Simulation summary

Q: What does DFT-PBEsol give for Sc4Ag2MgCu in C2/m (periodic 2/2 multilayer)?
A: The enthalpy of formation is -0.21 eV atom⁻¹.

Task: estimate the DFT (r2SCAN) result for ZrV2Mn in P4/mmm.
Answer: enthalpy of formation 0.10 eV atom⁻¹